Calculated properties

amorphous In-Ga-Zn oxide (In:Ga:Zn = 1:3:6), O atom (bonded to 2 Ga and 1 Zn; 2.92 Å from the defect) at interstitial H (charge +1; as a hydroxyl; nearest metals Ga at 2.4 Å, Zn at 2.4 Å, Ga at 2.6 Å, In at 2.9 Å and Ga at 3.1 Å) / HSE06 on r2SCAN geometries (remark: such values missed their lab check; a learned potential made the glass) / ¹⁷O QCC (C_Q): 4.85 MHz
amorphous In-Ga-Zn oxide (In:Ga:Zn = 5:1:3), O atom (bonded to 1 In, 1 Ga and 2 Zn; 2.89 Å from the defect) at an O vacancy (charge 0; the missing O was bonded to 2 In and 2 Zn; nearest metals Zn at 1.7 Å, Zn at 1.8 Å, In at 2.4 Å, In at 2.7 Å and Zn at 2.7 Å) / LAK on r2SCAN geometries (remark: such values missed their lab check; a learned potential made the glass) / ¹⁷O QCC (C_Q): 2.35 MHz
amorphous In<sub>2</sub>O<sub>3</sub>, O atom (bonded to 3 In; 3.95 Å from the defect) (the higher in coupling of 2 such) at interstitial H (charge +1; as a hydroxyl; nearest metals In at 2.6 Å, In at 2.6 Å, In at 2.7 Å, In at 3.1 Å and In at 3.3 Å) / HSE06 on r2SCAN geometries (remark: such values missed their lab check; a learned potential made the glass) / ¹⁷O QCC (C_Q): 5.62 MHz
a-InGaZnO<sub>4</sub> cooled at a rate of 270 × 10¹² K/s, O atom (bonded to 3 In and 1 Ga; 3.01 Å from the defect) at an O vacancy holding one H (charge -1; as H on metal; the missing O was bonded to 2 In and 1 Ga; nearest metals Zn at 1.5 Å, In at 1.9 Å, Zn at 2.1 Å, Zn at 2.6 Å and Ga at 3.0 Å) / LAK on r2SCAN geometries (remark: such values missed their lab check; a learned potential made the glass; metals trap two of the electrons, and in HSE06 such forms are almost never as stable as charge +1; includes a lasting rearrangement of the glass) / ¹⁷O QCC (C_Q): 1.97 MHz
amorphous In-Ga-Zn-O (In:Ga:Zn = 10:1:1), O atom (bonded to 5 In; to 4 In without the defect; 2.43 Å from the defect) at an O vacancy (charge +2; the missing O was bonded to 3 In; nearest metals In at 1.7 Å, In at 2.3 Å, In at 2.4 Å, In at 3.1 Å and In at 3.3 Å) / LAK on r2SCAN geometries (remark: such values missed their lab check; a learned potential made the glass; includes a lasting rearrangement of the glass) / ¹⁷O QCC (C_Q): -1.29 MHz
amorphous In-Ga-Zn-O (In:Ga:Zn = 4:2:3), O atom (bonded to 1 Ga and 2 Zn; 3.10 Å from the defect) at an O vacancy holding one H (charge +1; as H on metal; the missing O was bonded to 2 In and 2 Zn; nearest metals Zn at 1.8 Å, Zn at 1.9 Å, In at 2.0 Å, In at 2.6 Å and In at 3.7 Å) / HSE06 on r2SCAN geometries (remark: such values missed their lab check; a learned potential made the glass) / ¹⁷O QCC (C_Q): 5.05 MHz
non-crystalline Ga-Zn oxide of metal composition Ga:Zn = 2:1, O atom (bonded to 2 Ga and 2 Zn; 2.88 Å from the defect) at an O vacancy holding one H (charge +1; as H on metal; the missing O was bonded to 2 Ga and 1 Zn; nearest metals Ga at 1.8 Å, Zn at 2.0 Å, Ga at 2.5 Å, Zn at 3.1 Å and Ga at 3.3 Å) / LAK on r2SCAN geometries (remark: such values missed their lab check; a learned potential made the glass) / ¹⁷O QCC (C_Q): 4.10 MHz
amorphous In-Ga-Zn-O (In:Ga:Zn = 3:1:2), O atom (bonded to 1 In and 3 Zn; 3.01 Å from the defect) at an O vacancy holding one H (charge +1; as H on metal; the missing O was bonded to 3 In; nearest metals In at 2.0 Å, In at 2.3 Å, In at 2.5 Å, Zn at 3.6 Å and In at 3.7 Å) / LAK on r2SCAN geometries (remark: such values missed their lab check; a learned potential made the glass; the sign means little, as η is near 1) / ¹⁷O QCC (C_Q): -1.73 MHz
non-crystalline In-Ga oxide of metal composition In:Ga = 1:1, O atom (bonded to 2 In and 1 Ga; 2.35 Å from the defect) at an O vacancy (charge +2; the missing O was bonded to 2 In and 1 Ga; nearest metals In at 2.1 Å, Ga at 2.5 Å, In at 2.6 Å, In at 3.2 Å and In at 3.3 Å) / r²SCAN (remark: such values missed their lab check; a learned potential made the glass; includes a lasting rearrangement of the glass) / ¹⁷O QCC (C_Q): 5.12 MHz / electric-field-gradient (EFG) asymmetry η: 0.45
amorphous In-Ga-Zn-O (In:Ga:Zn = 5:1:6), O atom (bonded to 1 In and 3 Zn; 3.64 Å from the defect) at interstitial H (charge +1; as a hydroxyl; nearest metals Zn at 2.6 Å, Zn at 2.6 Å, In at 2.6 Å, Zn at 2.8 Å and Zn at 2.8 Å) / HSE06 on r2SCAN geometries (remark: such values missed their lab check; a learned potential made the glass; includes a lasting rearrangement of the glass) / ¹⁷O QCC (C_Q): -2.48 MHz
amorphous In-Ga-Zn oxide (In:Ga:Zn = 1:1:4), O atom (bonded to 1 In and 3 Zn; 2.99 Å from the defect) at an O vacancy (charge 0; the missing O was bonded to 1 Ga and 3 Zn; nearest metals Zn at 1.5 Å, Ga at 1.6 Å, Zn at 2.2 Å, Zn at 2.6 Å and Zn at 2.8 Å) / r²SCAN (remark: such values missed their lab check; a learned potential made the glass; includes a lasting rearrangement of the glass; the sign means little, as η is near 1) / ¹⁷O QCC (C_Q): -2.14 MHz / electric-field-gradient (EFG) asymmetry η: 0.98
non-crystalline Ga-Zn oxide of metal composition Ga:Zn = 5:1, O atom (bonded to 3 Ga; 3.73 Å from the defect) at interstitial H (charge +1; as a hydroxyl; nearest metals Ga at 2.5 Å, Ga at 2.5 Å, Zn at 2.5 Å, Zn at 2.5 Å and Ga at 2.6 Å) / r²SCAN (remark: such values missed their lab check; a learned potential made the glass; includes a lasting rearrangement of the glass) / ¹⁷O QCC (C_Q): 5.26 MHz / electric-field-gradient (EFG) asymmetry η: 0.29
amorphous Ga<sub>2</sub>O<sub>3</sub>, O atom (bonded to 3 Ga at 1.83 to 1.99 Å) (the lower in coupling of 2 such), quenched sample no. 4, free of defects / r2SCAN with semicore states (remark: such values missed their lab check; a learned potential made the glass) / ¹⁷O QCC (C_Q): 4.91 MHz
non-crystalline Ga-Zn oxide of metal composition Ga:Zn = 1:2, O atom (bonded to 1 Ga and 3 Zn at 1.84 to 2.45 Å), quenched sample no. 2, free of defects / LAK on r2SCAN geometries (remark: such values missed their lab check; a learned potential made the glass) / ¹⁷O QCC (C_Q): -3.76 MHz
amorphous In-Ga-Zn oxide (In:Ga:Zn = 2:1:2), O atom (bonded to 2 In and 1 Zn; to 1 In and 3 Zn without the defect; 3.82 Å from the defect) at interstitial H (charge -1; as a hydroxyl; nearest metals Zn at 2.4 Å, In at 2.5 Å, Zn at 2.7 Å, Zn at 2.7 Å and In at 2.9 Å) / LAK on r2SCAN geometries (remark: such values missed their lab check; a learned potential made the glass; metals trap two of the electrons, and in HSE06 such forms are almost never as stable as charge +1; includes a lasting rearrangement of the glass) / ¹⁷O QCC (C_Q): 4.48 MHz
amorphous In-Ga-Zn-O (In:Ga:Zn = 3:1:1), O atom (bonded to 4 In; 2.73 Å from the defect) at an O vacancy holding two H (charge 0; as two H on metals; the missing O was bonded to 1 In and 3 Zn; nearest metals Zn at 1.9 Å, Zn at 2.1 Å, In at 2.1 Å, Zn at 2.8 Å and Zn at 3.3 Å) / r²SCAN (remark: such values missed their lab check; a learned potential made the glass; the sign means little, as η is near 1) / ¹⁷O QCC (C_Q): -2.99 MHz / electric-field-gradient (EFG) asymmetry η: 0.91